Simulation summary

We ran PBEsol+DMFT on Co₄Cu₅ (I4/mmm) and found that its maximum long-time d-shell magnetic moment in the paramagnetic phase is 1.106 μ_B, its largest instantaneous d-shell moment m_inst is 1.666 μ_B and its mass enhancement m*/m is 3.100.
We ran PBEsol+DMFT on RhCuTe₄ (P2/m) (at 8 GPa) and found that its maximum long-time d-shell magnetic moment in the paramagnetic phase is 0.040 μ_B, its largest instantaneous d-shell moment m_inst is 1.125 μ_B and its mass enhancement m*/m is 1.016.